When the reaction of Si(NH$_{2}$)$_{2}$(OH)-NHSiH$_{3}$ (Si3N4 cluster model) with two HF in water to break the Si–N bond (associative route in 1 M pre-associated etchant with 3 extra explicit solvent waters) is calculated with ωB97M-V/SMD//B3LYP-D4 (remark: this method missed its lab check), the Gibbs free energy of the third intermediate (adduct) relative to the separated reactants at 25 °C is -108.0 kJ mol⁻¹, the relative Gibbs energy of intermediate 4 (adduct, 25 °C, separated reactants taken as zero) is -64.4 kJ mol⁻¹, the relative Gibbs energy of TS5 (H transfer, 25 °C, separated reactants = 0) is -59.4 kJ mol⁻¹, the G$_{rel}$ of the 5th intermediate (adduct, T = 25 °C, referenced to separated reactants) is -67.0 kJ mol⁻¹, the Gibbs free energy of TS6 (Si-N bond cleavage) relative to the separated reactants at 25 °C is -57.1 kJ mol⁻¹ and the relative free energy of the product complex (PC) at 25 °C, with the sum of the isolated reactants set to zero is -134.3 kJ mol⁻¹.
We ran DLPNO-CCSD(T)/CBS//B3LYP-D4 plus ωB97M-V/SMD solvation on the reaction in water in which HO$_{2}$⁻ retains its O–O bond while cleaving the Si–O bond of a Si(OH)F$_{2}$-OSiH$_{3}$ cluster used to model SiO$_{2}$ (3 additional explicit water molecules, 1 M etchant, associative mechanism) (remark: this method missed its lab check) and found that its Gibbs free energy of the third intermediate (adduct) relative to the separated reactants at 25 °C is 25.3 kJ mol⁻¹, its ΔG(isolated reactants → Si–O cleavage TS4) at 25 °C is 24.3 kJ mol⁻¹ and its relative free energy of the product complex (PC) at 25 °C, with the sum of the isolated reactants set to zero is -22.6 kJ mol⁻¹.
When the aqueous cleavage of the Ti-O bond of Ti(OH)3-OTi(OH)3 (a cluster model of TiO2) by H3PO4 (3 further explicit waters, etchant at 1 mol/L, a path on which the metal first binds the new group) is calculated with LC-ωPBE-D3(BJ)/SMD//B3LYP-D4 (remark: this method missed its lab check; includes the metal's uptake of water; the metal may hold too few waters; forms with a further bridge, which can be much lower, were left out), the G$_{rel}$ of intermediate 3 (bond intact, new non-H2O ligand on metal, zero at separated reactants, 25 °C) is -9.3 kJ mol⁻¹ and the relative free energy of the product complex (PC) at 25 °C, with the sum of the isolated reactants set to zero is 8.5 kJ mol⁻¹.
When Si–N bond scission by aqueous HF/H$_{3}$PO$_{4}$ in the SiN_x model cluster Si(NHSiH$_{3}$)$_{3}$-NH$_{2}$ (associative route in 1 M pre-associated etchant with 3 extra explicit solvent waters) is calculated with r2SCAN-D4/SMD//B3LYP-D4 (remark: this method missed its lab check), the Gibbs free energy of the third intermediate (adduct) relative to the separated reactants at 25 °C is -57.0 kJ mol⁻¹, the ΔG(isolated reactants → Si–O cleavage TS4) at 25 °C is -13.8 kJ mol⁻¹, the relative Gibbs energy of intermediate 4 (adduct, 25 °C, separated reactants taken as zero) is -59.4 kJ mol⁻¹, the relative Gibbs energy of TS5 (H transfer, 25 °C, separated reactants = 0) is -52.2 kJ mol⁻¹, the G$_{rel}$ of the 5th intermediate (adduct, T = 25 °C, referenced to separated reactants) is -48.2 kJ mol⁻¹ and the Gibbs free energy of TS6 (Si-N bond cleavage) relative to the separated reactants at 25 °C is -25.7 kJ mol⁻¹.
We ran PBE0-D3(BJ)/SMD//B3LYP-D4 on Si–N bond cleavage by aqueous OH⁻ in the silicon nitride cluster model SiF₃-NHSi(OH)₃ (3 further explicit waters, etchant at 1 mol/L, associative path) (remark: this method missed its lab check) and found that its Gibbs free energy of the third intermediate (adduct) relative to the separated reactants at 25 °C is -74.5 kJ mol⁻¹, its ΔG(isolated reactants → Si–N cleavage TS4) at 25 °C is -61.2 kJ mol⁻¹ and its relative free energy of the product complex (PC) at 25 °C, with the sum of the isolated reactants set to zero is -104.3 kJ mol⁻¹.
When aqueous Si–N cleavage of the Si(NH$_{2}$)(OH)$_{2}$-NHSiH$_{3}$ cluster model of SiN_x with water as the reactant and H$_{3}$PO$_{4}$ as the promoter (3 additional explicit water molecules, 1 M etchant, associative mechanism) is calculated with ωB97M-V/C-PCM//B3LYP-D4 (remark: this method missed its lab check), the Gibbs free energy of the third intermediate (adduct) relative to the separated reactants at 25 °C is -12.7 kJ mol⁻¹, the ΔG(isolated reactants → Si–N cleavage TS4) at 25 °C is 1.4 kJ mol⁻¹ and the relative free energy of the product complex (PC) at 25 °C, with the sum of the isolated reactants set to zero is -47.9 kJ mol⁻¹.
We ran LC-ωPBE-D3(BJ)/SMD//B3LYP-D4 on the aqueous cleavage of the Si-O bond of SiF3-OSi(CH3)3 (a cluster model of a silylated oxide or low-k film) by water (extra explicit H2O: 3, medium: pure water, mechanism: associative) (remark: this method missed its lab check) and found that its Gibbs free energy of the third intermediate (adduct) relative to the separated reactants at 25 °C is 25.9 kJ mol⁻¹, its ΔG(isolated reactants → Si–O cleavage TS4) at 25 °C is 44.9 kJ mol⁻¹ and its relative free energy of the product complex (PC) at 25 °C, with the sum of the isolated reactants set to zero is 25.0 kJ mol⁻¹.
We ran PBE0-D3(BJ)/SMD//B3LYP-D4 on Si–N bond scission by aqueous HF/HCl in the SiN_x model cluster Si(NH$_{2}$)$_{2}$F-NHSiH$_{3}$ (associative route in 1 M pre-associated etchant with 3 extra explicit solvent waters) (remark: this method missed its lab check) and found that its Gibbs free energy of the third intermediate (adduct) relative to the separated reactants at 25 °C is -65.6 kJ mol⁻¹, its ΔG‡ of TS4 measured from the separated reactants at 25 °C (step with 2 H transfers) is -57.1 kJ mol⁻¹, its relative Gibbs energy of intermediate 4 (adduct, 25 °C, separated reactants taken as zero) is -136.9 kJ mol⁻¹, its G$_{rel}$ of the 5th TS (Si-N bond scission, T = 25 °C, referenced to separated reactants) is -104.6 kJ mol⁻¹ and its relative free energy of the product complex (PC) at 25 °C, with the sum of the isolated reactants set to zero is -121.9 kJ mol⁻¹.
When the cleavage of the Si–N bond of the silicon nitride cluster model Si(NH₂)₃-NHSi(OH)₃ by HF in aqueous solution (3 further explicit waters, etchant at 1 mol/L, associative path) is calculated with ωB97M-V/SMD//B3LYP-D4 (remark: this method missed its lab check), the Gibbs free energy of the third intermediate (adduct) relative to the separated reactants at 25 °C is -17.2 kJ mol⁻¹, the ΔG(isolated reactants → Si–N cleavage TS4) at 25 °C is -14.5 kJ mol⁻¹ and the relative free energy of the product complex (PC) at 25 °C, with the sum of the isolated reactants set to zero is -92.3 kJ mol⁻¹.
When the wet-etch step in which NH$_{3}$ in water breaks the Si-O bond of the SiO$_{2}$ cluster model Si(OSiH$_{3}$)F$_{2}$-OSiH$_{3}$ (3 additional explicit water molecules, 1 M etchant, associative mechanism) is calculated with r2SCAN-D4/SMD//B3LYP-D4 (remark: this method missed its lab check), the Gibbs free energy of the third intermediate (adduct) relative to the separated reactants at 25 °C is 39.2 kJ mol⁻¹, the ΔG(isolated reactants → Si–O cleavage TS4) at 25 °C is 43.5 kJ mol⁻¹ and the relative free energy of the product complex (PC) at 25 °C, with the sum of the isolated reactants set to zero is 19.7 kJ mol⁻¹.
We ran PBE0-D3(BJ)/SMD//B3LYP-D4 on the aqueous cleavage of the Si-O bond of Si-OH at a corner of the cage Si4O6, whose other corners bear H (a cluster model of SiO2) by HF (3 additional explicit water molecules, 1 M etchant, associative mechanism) (remark: this method missed its lab check) and found that its Gibbs free energy of the third intermediate (adduct) relative to the separated reactants at 25 °C is 23.7 kJ mol⁻¹ and its TS4 free energy referenced to the infinitely separated reactants (Si–O bond rupture and H transfer, 25 °C) is 36.6 kJ mol⁻¹.
We ran ωB97M-V/C-PCM//B3LYP-D4 on the aqueous-phase reaction of H$_{2}$O$_{2}$ with the zirconium silicate model cluster Zr(OH)$_{3}$–OSi(OH)$_{3}$ that breaks the Zr–O bond but preserves the O–O bond (3 additional explicit waters, etchant concentration 1 mol/L, via initial coordination of the entering group to the metal) (remark: this method missed its lab check; includes the metal's uptake of water; the metal may hold too few waters; forms with a further bridge, which can be much lower, were left out) and found that its G$_{rel}$ of intermediate 3 (bond intact, new non-H2O ligand on metal, zero at separated reactants, 25 °C) is -32.2 kJ mol⁻¹, its ΔG(isolated reactants → Zr–O cleavage TS4) at 25 °C is -12.2 kJ mol⁻¹ and its relative free energy of the product complex (PC) at 25 °C, with the sum of the isolated reactants set to zero is -9.6 kJ mol⁻¹.